Calculated properties

r²SCAN predicts that LaCu4Sn2 (space group I4/mcm) has a volume of 18 Å³/atom.